Computed values

[r²SCAN+rVV10] BaTe3 [P-42_1m]: E_above_hull = 0.0 meV/atom, cohesion energy = 3.52 eV atom⁻¹, calculated density = 6.16 g cm⁻³, DFT+SOC formation energy = -1.081 eV atom⁻¹
[r2SCAN] Ge4Lu6O17 [P2/c]: E_above_hull = 14 meV/atom, cohesion energy = 6.34 eV atom⁻¹, calculated density = 7.31 g cm⁻³